First-principles data

Formula & Functional & Result \\
\hline
3C-SiC:NV⁻ with one back Sn at an applied strain of (+0.5, +0.5, 0)% & VASP (PBE) & zero-field splitting D 1469 MHz; rhombic splitting E 53.2 MHz; contact coupling a of ¹³C at C1 56.9 MHz \\
NV⁻ in diamond with back Si at (−1, −1, +0.5)% strain & VASP (PBE) & zero-field splitting D 2888 MHz; rhombic splitting E 101 MHz; contact coupling a of ¹³C at C1 110 MHz \\
VV⁰ (side Ge, back Sn) in 3C-SiC at strain ε = (+1.5, −1.3, −1)% & PBE spin-spin tensor & zero-field splitting D 1514 MHz; rhombic splitting E 152 MHz \\